{"compound": "4H-carborundum", "space_group": "P6₃mc", "system": "Ag dopant on a Si site (Ag_Si), Si_h site, net magnetic moment 3 μB when the charge is 0 and 2 μB when it is -1", "method": "r²SCAN", "remark": "the spin is unsure; such values missed their lab check", "Franck–Condon shift d_FC in charge state 0, from the geometry of charge state -1 [eV]": 0.24, "S (q = 0, from the q = -1 geometry)": 3.7, "effective vibrational energy ħΩ of the charge 0 state along the 0/-1 configuration coordinate [meV]": 51, "Franck–Condon shift d_FC in charge state -1, from the geometry of charge state 0 [eV]": 0.25, "S (q = -1, from the q = 0 geometry)": 3.7, "effective vibrational energy ħΩ of the charge -1 state along the 0/-1 configuration coordinate [meV]": 53}
{"compound": "monoclinic HfO2", "space_group": "P21/c", "system": "As on O's site, on the O site with 3 Hf neighbours at a mean 2.08 Å, net spin 1 μB at charge 0 and 0 μB at charge -1", "method": "HSE", "remark": "one charge is never the lowest (negative U); such values missed their lab check", "Franck–Condon shift d_FC in charge state 0, from the geometry of charge state -1 [eV]": 0.93, "S (q = 0, from the q = -1 geometry)": 25, "effective vibrational energy ħΩ of the charge 0 state along the 0/-1 configuration coordinate [meV]": 30, "Franck–Condon shift d_FC in charge state -1, from the geometry of charge state 0 [eV]": 0.96, "S (q = -1, from the q = 0 geometry)": 25, "effective vibrational energy ħΩ of the charge -1 state along the 0/-1 configuration coordinate [meV]": 31}
{"compound": "elemental silicon-I", "system": "substitutional Mn (Mn_Si), net spin moment: 4 μB for charge -1, 5 μB for charge -2", "method": "r²SCAN", "remark": "one charge would lose its carrier to a band; such values missed their lab check", "Franck–Condon shift d_FC in charge state -1, from the geometry of charge state -2 [eV]": 0.08, "S (q = -1, from the q = -2 geometry)": 4.4, "effective vibrational energy ħΩ of the charge -1 state along the -1/-2 configuration coordinate [meV]": 19, "Franck–Condon shift d_FC in charge state -2, from the geometry of charge state -1 [eV]": 0.09, "S (q = -2, from the q = -1 geometry)": 4.7, "effective vibrational energy ħΩ of the charge -2 state along the -1/-2 configuration coordinate [meV]": 19}
{"compound": "quartz (silicon dioxide)", "space_group": "P3₂21", "system": "F–H defect pair (Fᵢ–Hᵢ), spin state with total moment 1 μB for defect charge +1 and 0 μB for defect charge 0, metastable form of the defect at charge 0", "method": "HISS", "remark": "from an extrapolated curve; such values missed their lab check", "Franck–Condon shift d_FC in charge state +1, from the geometry of charge state 0 [eV]": 1.83, "S (q = +1, from the q = 0 geometry)": 33}
{"compound": "indium gallium zinc oxide", "space_group": "P2/m", "system": "P dopant on an O site (P_O), ordered cation arrangement, at the O site with 3 In and 1 Zn nearest neighbours, mean distance 2.12 Å, net magnetization 0 μB in charge state +7 and 1 μB in charge state +6, metastable structure in charge state +7", "method": "HSE", "remark": "it has rearranged away from the named sites; one charge is never the lowest (negative U); an unsure charge correction; such values missed their lab check", "Franck–Condon shift d_FC in charge state +7, from the geometry of charge state +6 [eV]": 1.36}
{"compound": "β-Si3N4", "space_group": "P63/m", "system": "Ti on Si's site, net spin 0 μB at charge 0 and 1 μB at charge -1", "method": "r²SCAN", "remark": "such values missed their lab check", "Franck–Condon shift d_FC in charge state 0, from the geometry of charge state -1 [eV]": 0.73, "S (q = 0, from the q = -1 geometry)": 10, "effective vibrational energy ħΩ of the charge 0 state along the 0/-1 configuration coordinate [meV]": 61, "Franck–Condon shift d_FC in charge state -1, from the geometry of charge state 0 [eV]": 0.70, "S (q = -1, from the q = 0 geometry)": 10, "effective vibrational energy ħΩ of the charge -1 state along the 0/-1 configuration coordinate [meV]": 58}
{"compound": "wurtzite GaN", "space_group": "P63mc", "system": "Sn on Ga's site next to a vacancy of Ga, net spin 1 μB at charge -1 and 0 μB at charge -2", "method": "HISS", "remark": "such values missed their lab check", "Franck–Condon shift d_FC in charge state -1, from the geometry of charge state -2 [eV]": 0.70, "S (q = -1, from the q = -2 geometry)": 16, "effective vibrational energy ħΩ of the charge -1 state along the -1/-2 configuration coordinate [meV]": 40, "Franck–Condon shift d_FC in charge state -2, from the geometry of charge state -1 [eV]": 0.74, "S (q = -2, from the q = -1 geometry)": 15, "effective vibrational energy ħΩ of the charge -2 state along the -1/-2 configuration coordinate [meV]": 43}